Calculated properties

* rhombohedral PbBi8Sc7Te24 in R3m: r2SCAN+rVV10 theoretical band-gap energy 0.00 eV
* cubic Rh2CoSi in Fm-3m: r2SCAN formation enthalpy -0.47 eV atom⁻¹
* KGd2YO4I2 in P4/mmm: r2SCAN+rVV10 (remark: the magnetic order is undecided) net spin moment 0.00 μB per atom
* trigonal ScGa3Al2(10-10) slab in P-3m1: r2SCAN surface energy 0.98 J m-2
* Tl2Ba2O3 in R-3m: r2SCAN+rVV10 atomic volume 21.9 A^3/atom
* Co16Al14SiB in Amm2: r2SCAN maximum atomic magnetic moment μ_max 0.66 Bohr magnetons, spontaneous magnetization 0.00 T, abs(P(EF)) 1 %
* orthorhombic Ba2Pt in Pnma: r2SCAN crystallographic density Dx 5.81 g/cm³, energy relative to competing phases -34 meV/atom, cohesive energy Ec 3.97 eV atom⁻¹, Fermi-level density of states 0.41 per eV per atom
* SrLuGa3S7 in P31c, (10-10) surface: r2SCAN+rVV10 surface energy 0.63 J m-2
* triclinic SbCNS3F6 in P-1, neutral vacancy on the antimony sublattice: r2SCAN+rVV10 ΔM_tot per vacancy -3.6 Bohr magnetons
* orthorhombic MnFe2Ge3 in Cmmm: r2SCAN net spin moment 0.00 μB per atom
* ThI2Br2 in C2/m: r2SCAN+D4 formation enthalpy -1.67 eV atom⁻¹
* monoclinic CaYCuHgO4 in P2/m, copper-site nickel: r2SCAN, against HSE06's band edges donor energy level below the bottom of the conduction band 1.82 eV, acceptor charge transition level referenced to the VBM 1.93 eV, depth of the defect's deepest level from the nearer band edge 1.07 eV, acceptor-related photoluminescence band maximum ħω_max 1.20 eV, classical carrier capture barrier ΔEb 0.59 eV
* bismuthinite (Bi2S3): r2SCAN+D4 theoretical band-gap energy 1.67 eV [experiment: band gap 1.3 eV (direct)]
* VMn5Sn10Sb2 in F222, (010) surface: r2SCAN (remark: on the Sn side of (010), next to Mn) dissociative adsorption barrier of gas-phase H2 (r2SCAN) 0.41 eV, r2SCAN saddle-point energy for H2 dissociation 0.41 eV, energy of dissociatively adsorbed H2 with adjacent fragments, using the r²SCAN functional -0.06 eV
* tetragonal ordered Ca2Sb0.5As0.5 in I4mm: r2SCAN+rVV10 net spin moment 0.00 μB per atom
* Zr3Al in I4/mmm: r2SCAN elastic shear modulus 50 GPa, Young modulus 128 GPa [experiment: Zr3Al (L1_2, Pm-3m): Young's modulus 135 GPa]
* rhombohedral Sr2ZrGeO6 in R-3: r2SCAN static k value 24.9
* Rb2UBr6 in P21/c: r2SCAN+U theoretical direct gap Eg^dir 1.78 eV
* Ca7MnTaW7O32 in P1: r2SCAN+U+rVV10 atomic volume 12.5 A^3/atom
* tetragonal Ta3Cd in P4/nmm: r2SCAN formation enthalpy 0.12 eV atom⁻¹
* stolzite (PbWO4): r2SCAN formation enthalpy -2.08 eV atom⁻¹ [experiment: formation enthalpy -268.1 kcal/mol (stolzite)]
* BaRh3IrAl4 in P4/nmm: r2SCAN+rVV10 crystallographic density Dx 8.10 g/cm³, cohesive energy Ec 5.65 eV atom⁻¹, Fermi-level density of states 0.242 per eV per atom
* rhombohedral Mg2P2Se6 in R-3: r2SCAN+rVV10 elastic shear modulus 18 GPa, Young modulus 45 GPa
* tetragonal Sc6Rh8Hg3(001) slab in P4/mmm: r2SCAN molecular H2O adsorption energy (DFT, r2SCAN) -0.17 eV
* Ga9Ge2BiAs6 in Imm2: r2SCAN elastic shear modulus 35 GPa, Young modulus 88 GPa
* hexagonal LuPtSn in P-62m: PBEsol bulk elastic modulus 127 GPa
* LaRuOsSi2 in P4/nmm: r2SCAN crystallographic density Dx 9.14 g/cm³, energy relative to competing phases 152 meV/atom, cohesive energy Ec 6.24 eV atom⁻¹, Fermi-level density of states 0.58 per eV per atom
* triclinic Mg11BeSnSi11As24 in P1: r2SCANh energy relative to competing phases 13 meV/atom
* orthorhombic PbHfS3(001) slab in Pnma: r2SCAN ionization energy 5.86 eV
* Sr3SiO in Pnma: r2SCAN formation enthalpy -1.49 eV atom⁻¹
* cubic Cu3TaTe4 in P-43m: r2SCAN+rVV10 atomic volume 25.7 A^3/atom
* tetragonal HfNi14Si(101) slab in P4/mmm: r2SCAN (remark: on the HfNi7 side of (101), N next to Hf, H to Hf and Ni) DFT-r2SCAN reaction barrier for NH3 dissociation from the adsorbed molecular precursor 0.74 eV, r2SCAN saddle-point energy for NH3 dissociation -0.65 eV